{"compound": "Ag_i in a-Si:H ([H] = 10 at.%)", "system": "charge +1, Fermi level at the gap centre, ⟨lowest-energy site⟩ averaged over the simulation cells", "method": "PBEsol on r2SCAN geometries", "remark": "not checked against measurements; a learned potential made the glass; the glass settled further in some cells", "solution energy (against bulk Ag) [eV]": 0.32, "solution energy (against a free Ag atom) [eV]": -2.77}
{"compound": "gas-phase negative ion formation via e⁻ + BH(NH2) → B(NH2) + H⁻", "method": "B2GP-PLYP-D3(BJ)//ωB97X-D3(BJ)", "remark": "not checked against measurements", "thermochemical threshold energy at 0 K [eV]": 2.51}
{"compound": "the reaction CH2CHNH2* → CHCHNH2* + H* on Si-terminated NiSi2(111)", "method": "optB88-vdW//rev-vdW-DF2", "remark": "not checked against measurements", "reaction energy (each species adsorbed separately) [eV]": 0.06}
{"compound": "clean platinum (111) surface", "system": "reaction HfCl4 → HfCl3* + Cl* at a full inhibitor layer of (dimethylamino)trimethylsilane (bound by SiMe3(NMe2) → SiC5H14N* + ½ H2; 1.8 per nm²), less one molecule per cell,, lateral cell area 1.67 nm², under 10 Pa of gas", "method": "transition-state theory on optB88-vdW//r2SCAN+rVV10", "remark": "not checked against measurements; an unconfirmed saddle; with estimated vibrations", "Arrhenius activation energy of the reaction from the adsorbed state (250 °C) [eV]": 0.42, "log10 of the rate constant of the reaction from the adsorbed state in s⁻¹ (250 °C)": 9.0, "log10 of the reverse rate constant in s⁻¹ (250 °C)": 10.4, "log10 of the forward rate per site in s⁻¹, ignoring the reverse reaction (250 °C)": 4.1}
{"compound": "pristine p(2×2)-reconstructed Si(100) with buckled dimers", "system": "O atom (bonded to C, and to Si of the surface; O-C 1.20 Å, O-surface Si 1.95 Å) of intact adsorbed W(CO)6, 0.85 nm⁻² coverage", "method": "PBEsol ΔSCF on r2SCAN+rVV10 geometries", "remark": "its lab check passed, but had no case like this; at best metastable, as a reacted form is lower; less sure, as electrons probably drifted into a level that the hole pulls down", "core-level O 1s binding energy (from the vacuum level of the adsorbate-free surface, calibrated to one measured line) [eV]": 538.66}
{"compound": "organosilicate glass (SiCOH) with one methyl group to each Si (modelled as Si22C22O33H66)", "system": "reaction Si-O + H2O → Si-OH + H-O of one molecule with one Si-O bond, at one 1.63 Å bond picked as typical, with the attacked Si bonded to 3 O and 1 C, and the leaving O to 2 Si at an angle of 148° to the bond", "method": "r2SCAN+rVV10", "remark": "the glass is a bond-switching model", "zero-point correction to the energy of the molecule beside the bond before it reacts (relative to the free gas and the empty glass) [eV]": 0.09, "zero-point correction to the reaction energy (from the free gas and the empty glass) [eV]": 0.09}
{"compound": "reaction Mo(Cp)* + O* → Mo(cyclo[CCHCHCHCH])* + OH* on Mo(321)", "method": "harmonic transition-state theory on r2SCAN+rVV10//rev-vdW-DF2", "remark": "the same calculation in rev-vdW-DF2 missed its lab check on barriers", "log10 of the forward rate constant in s⁻¹ (200 °C, per site at unit coverages)": 0.9, "log10 of the forward rate constant in s⁻¹ (300 °C, per site at unit coverages)": 3.0, "log10 of the forward rate constant in s⁻¹ (400 °C, per site at unit coverages)": 4.5, "log10 of the backward rate constant in s⁻¹ (300 °C, per site at unit coverages)": 5.0}
{"compound": "reaction cyclo[CH(SiH2)CHCHCHCH]* → (Cp)* + SiH2* on Si-terminated ZrSi2(021) (axes c < a < b)", "method": "harmonic transition-state theory on rev-vdW-DF2", "remark": "this method missed its lab check on barriers", "log10 of the forward rate constant in s⁻¹ (200 °C)": 5.9, "log10 of the forward rate constant in s⁻¹ (300 °C)": 7.2, "log10 of the forward rate constant in s⁻¹ (400 °C)": 8.2, "log10 of the backward rate constant in s⁻¹ (300 °C, per site at unit coverages)": 4.4}
{"compound": "In-Ga-Zn oxide (amorphous, 2:1:3 metal atomic ratio)", "system": "O atom (of a hydroxyl; neighbours In at 2.11 Å (which has 5 O), In at 2.25 Å (6 O); H at 0.980 Å; 0.98 Å from the defect) at interstitial H (charge -1; as a hydroxyl; nearest metals In at 2.5 Å, Zn at 2.7 Å, In at 2.8 Å, In at 2.8 Å and In at 3.1 Å)", "method": "LAK ΔSCF on r2SCAN geometries", "remark": "a learned potential made the glass; it may ionize in a larger cell; metals trap two of the electrons, and in HSE06 such forms are almost never as stable as charge +1; includes a lasting rearrangement of the glass; without the cell's charged background, about 0.2 eV higher per unit of positive charge", "core-level O 1s binding-energy shift (relative to its element's mean in the defect-free film) [eV]": 1.07}
{"compound": "sinoite (disilicon dinitride oxide)", "system": "vacancy on the silicon sublattice next to a vacancy on the oxygen sublattice, charge -3, spin 1/2, about C1 symmetry, nucleus: Si with 3 N at 1.74 to 1.76 Å, with the most spin", "method": "DD-PBE0 on HSE06 geometries", "net spin on the atom (in its Voronoi cell) [electrons]": 0.688}
{"compound": "SiH3* on Si-terminated PtSi(011) (axis setting b < a < c)", "system": "1.58 nm² surface supercell", "method": "optB88-vdW//rev-vdW-DF2", "remark": "not checked against measurements; the surface itself rearranges; a forced packing, past saturation", "mean formation energy per adsorbate (10.8 per nm², against SiH4(g) and H2(g)) [eV]": 0.21}
{"compound": "Si52N56H16 supercell representing Si-rich amorphous SiN:H with 13 at% H", "system": "reaction Si-H + H2O → Si-OH + H2 of one molecule with one Si-H bond, at one 1.49 Å bond picked for a low transition state and for a low product, with the attacked Si bonded to 2 H and 2 N, and the leaving H to 1 Si", "method": "r2SCAN+rVV10", "remark": "this method missed its lab check on reaction energies; the glass is a bond-switching model", "reaction energy (from the free gas and the empty glass, with the by-product removed to the gas, negative if favourable) [eV]": -1.37}
{"compound": "InMe3 adsorbed on amorphous SiO2 with 4.1 OH per nm²", "system": "coverage 0.69 per nm², intact", "method": "r2SCAN+rVV10", "remark": "one small patch, and a learned potential made the glass; the surface is metastable, as it has a lower form", "deformation energy of the surface [eV]": 0.18, "deformation energy of the adsorbate [eV]": 0.09, "interaction energy of the deformed adsorbate and surface [eV]": -1.12, "nonlocal dispersion term of the adsorption energy [eV]": -0.33}
{"compound": "low-density amorphous InGaZnO4 (5.24 g/cm³)", "system": "O atom (bonded to 2 In, 1 Ga and 1 Zn at 1.90 to 2.12 Å), defect-free, melt-quenched sample 1", "method": "HSE06 on r2SCAN geometries", "remark": "such values missed their lab check; a learned potential made the glass", "quadrupole coupling C_Q of ¹⁷O [MHz]": -3.00}
{"compound": "gas-phase As(OH)3 fragmentation yielding As(OH)2 and OH", "method": "B2GP-PLYP-D3(BJ)//ωB97X-D3(BJ)", "remark": "not checked against measurements", "bond dissociation energy at 0 K [eV]": 3.87}
{"compound": "an interstitial H2 molecule in amorphous In-Ga oxide (In:Ga = 1:5)", "system": "Fermi level at the conduction band minimum, against H2 gas", "method": "DD-PBE0", "remark": "a learned potential made the glass; not checked against measurements", "standard deviation over sites beside voids of the formation energy (charge 0, where H2 stays whole) [eV]": 0.07}
{"compound": "clean GaAs (110)", "system": "reaction Mg(C5H5)2(g) → MgC5H5* + C5H5* (dissociative adsorption; MgC5H5 goes to the Ga atom and C5H5 to the As atom) at two top atoms that surface each other across a trough (bare Ga and bare As), surface cell area 1.35 nm²", "method": "transition-state theory on HSE06-D3(BJ)//r2SCAN+rVV10", "remark": "r2SCAN+rVV10 missed its lab check on barriers; a lower path may exist", "log10 of the rate constant of crossing the barrier in s⁻¹ (from an intermediate, 400 °C)": -5.7, "log10 of the rate constant of crossing the barrier in s⁻¹ (from an intermediate, 550 °C)": -2.2, "log10 of the rate constant of crossing the barrier in s⁻¹ (from an intermediate, 700 °C)": 0.2}
{"compound": "H atom transfer from adsorbed AlHBr2 to the Al-terminated Al3Ti(110) surface, leaving AlBr2*", "method": "RPBE//rev-vdW-DF2", "remark": "this method puts whole depositions too far uphill", "reaction energy (each species adsorbed separately) [eV]": 0.07}
{"compound": "ZrO2:(La,H) in the polar Pca2₁ phase, 6.25% cation-site La and 3.12% anion-site H", "system": "0 GPa, Zr30La2O62H2 quasirandom supercell, single configuration", "method": "DFT (PBEsol)", "remark": "not checked against measurements", "Hill bulk modulus [GPa]": 195, "Hill shear modulus [GPa]": 95}
{"compound": "TiI4(a) → TiI3(a) + I(a) on Si-terminated C54-TiSi2(111) with 8.8 atoms/nm² of predeposited Si", "system": "1.36 nm² surface supercell", "method": "RPBE//rev-vdW-DF2", "remark": "the clean surface's value is doubtful", "energy of the transition state less that on the clean surface, both relative to the gas [eV]": 0.49}
{"compound": "ruthenium aluminide (RuAl)", "space_group": "Pm-3m", "system": "unsupported 2.95-nm-thick nanosheet with (110) faces, made, 14 layers of atoms, upper face decorated with ordered oxygen adatoms at an areal density of 7.9 nm⁻²", "method": "DFT (r2SCAN)", "remark": "this method missed its lab check on elements' work functions; magnetic here, unlike the bulk, perhaps spuriously", "work function (mean of the top and bottom faces) [eV]": 5.29}
{"compound": "adsorbate-free Co(0001)", "system": "C atom (in C3H9Si; bonded to 3 H and Si; one of 3 alike) of reacted SiHMe3 (split into C3H9Si (on Co) and H (on Co)), 1.19 nm⁻² coverage", "method": "r2SCAN ΔSCF on r2SCAN+rVV10 geometries", "remark": "not checked against measurements; other products may be lower", "core-level C 1s binding-energy shift (relative to C bonded to 3 H and Si in gaseous SiHMe3, after adding the adsorbate-free surface's work function) [eV]": -1.51, "initial-state part of the C 1s shift (relative to C bonded to 3 H and Si in gaseous SiHMe3, after adding the adsorbate-free surface's work function) [eV]": 0.88, "final-state (screening) part of the C 1s shift (relative to C bonded to 3 H and Si in gaseous SiHMe3, after adding the adsorbate-free surface's work function) [eV]": -2.39}
{"compound": "β-Si3N4(0001) with 6.0 NH2 and 6.0 NH per nm²", "system": "band of the rock of CH3 bonded to N (mixed with the rock of CH3 bonded to C; the higher in wavenumber of 2 such; 3 modes per cell) at the reacting site after the step N-H* + Hf(NEtMe)4 → N-Hf(NEtMe)3* + HNEtMe, 1.5 nm² cell", "method": "DFT (PBEsol)", "remark": "not checked against measurements; the product may have lower forms", "infrared intensity (per cell, field normal to the surface) [km/mol]": 4.9}
{"compound": "otherwise clean Si(001)-2×1, with one P atom just under the site", "system": "reaction SiH2Cl* → SiHCl* + H* (decomposition of an adsorbed fragment; the group's H moves to a surface Si atom that is three or more bonds from its site, and its Si atom bonds to a surface Si atom that is two bonds from its site) at the two atoms of one dimer (Si-SiH2Cl and Si-Cl), 2.36 nm² cell", "method": "r2SCAN+rVV10", "remark": "this method missed its lab check on barriers; a bare dimer is flat rather than buckled in some state; a spin crossing wasn't calculated; its electronic state is in doubt", "activation barrier [eV]": 0.82, "reverse barrier [eV]": 1.33}
{"compound": "reaction [CrO3(OH)]⁻ + HF ⇌ [CrO3F]⁻ + H2O in aqueous solution", "method": "PBE0-D3(BJ)/SMD//B3LYP-D4 with no outer waters", "remark": "not checked against measurements, and ωB97M-V/SMD's mean absolute error on binding constants is 8.1 log units", "log10 of the equilibrium constant at 25 °C": 5.1}
{"compound": "bare m-HfO2(-111) surface", "system": "C atom (bonded to 3 H and C) of intact adsorbed acetic acid, 0.76 nm⁻² coverage", "method": "PBEsol ΔSCF on r2SCAN+rVV10 geometries", "remark": "not checked against measurements; at best metastable, as a reacted form is lower", "core-level C 1s binding-energy shift (relative to C bonded to 3 H and C in gaseous AcOH) [eV]": -1.49}
{"compound": "V_Si near the interface of a pseudomorphic Si0.5Ge0.5 epilayer on Si(001)", "system": "Δz = 0.7 Å into Si from interface 1, bonded to 1 Ge, 3 Si", "method": "hybrid DFT (HSE06)", "remark": "one site in one model; one charge is only metastable; the defect moves or rebonds away from this site; a nearby site is lower; a lower state of another sort isn't counted; this method missed its lab check", "transition level above valence band of Si0.5Ge0.5 (0/-1) [eV]": -0.29, "transition level below conduction band of Si0.5Ge0.5 (0/-1) [eV]": 1.03, "transition level above valence band of Si (0/-1) [eV]": 0.22, "transition level below conduction band of Si (0/-1) [eV]": 0.91}
{"compound": "S at the coincidence interface of Rh(111) with N-terminated wurtzite AlN(000-1)", "system": "one solute atom per 0.75 nm², matched at 4:3 surface cells, rotated by 30°, AlN strained by -0.1% and -0.1%", "method": "DFT (r2SCAN)", "remark": "this method missed its lab check; an idealized interface, with no sites tried inside the AlN; includes a transfer of charge that parted faces wouldn't have", "Rice-Wang change in the work of separation per solute atom (negative if embrittling) (solute on the AlN fracture surface) [eV]": -0.26, "change in the work of separation per area (solute on the AlN fracture surface) [J/m²]": -0.06}
{"compound": "tBuOH adsorbed on bare cubic TaN(100), distorted", "system": "not dissociated, surface concentration 0.65E14 cm-2", "method": "r2SCAN+rVV10", "remark": "the thin slab distorts; the surface is metastable, as it has a lower form", "shortest bond from adsorbate O to surface Ta [Å]": 2.22, "largest change in C-O bond length on adsorption [Å]": 0.030, "largest change in O-H bond length on adsorption [Å]": 0.014}
{"compound": "Σ35 (513)[11-2] symmetric tilt grain boundary in rock-salt TaC", "method": "RPBE", "remark": "not checked against measurements", "work of separation [J/m²]": 3.21}
{"compound": "a (001) superlattice of perovskite SrTiO3 and BaTiO3", "system": "3 and 1 cation planes in turn, stress-free, space group Pc, pseudocubic axes a ≤ b", "method": "DFT (PBEsol)", "remark": "the same calculation in PBEsol on the r2SCAN+rVV10 structure missed its lab check", "optical permittivity along a": 6.13, "optical permittivity along b": 6.13, "optical permittivity along c": 6.17}
{"compound": "In-Ga-Zn oxide (amorphous, 2:1:1 metal atomic ratio)", "system": "O atom (bonded to 2 In and 1 Zn; 3.73 Å from the defect) at an O vacancy (charge 0; the missing O was bonded to 1 In, 1 Ga and 1 Zn; nearest metals Ga at 1.4 Å, In at 1.8 Å, Zn at 2.0 Å, In at 3.6 Å and In at 3.8 Å)", "method": "HSE06 on r2SCAN geometries", "remark": "such values missed their lab check; a learned potential made the glass", "quadrupole coupling C_Q of ¹⁷O [MHz]": 4.91}